Al₃Ta (#139), Al monovacancy (VAl), D0_22 structure by RPBE + transition-state theory with r2SCAN vibrations (remark: the same calculation in r2SCAN missed its lab check on diffusion in compounds) => log₁₀(Dd / cm² s⁻¹) of the defect itself at 300 °C, perpendicular to the c axis -10.4
t-phase Hf₀.₅Zr₀.₅O₂ (P42/nmc) with 12.5% Y (cation-site basis) and 3.12% compensating O vacancies (O-site basis), film constrained in plane to the (111) net of the polar phase, biaxially strained by 0%, own lowest-energy orientation, alloy modeled by one Hf₁₄Zr₁₄Y₄O₆₂ SQS by r2SCAN+rVV10 (remark: the tetragonal cell is distorted, and is tetragonal only on average) => mean Born effective charge on Y atoms 3.97 e, mean Born effective charge on Hf atoms 5.17 e, mean Born effective charge on Zr atoms 5.33 e, mean Born effective charge on O atoms -2.63 e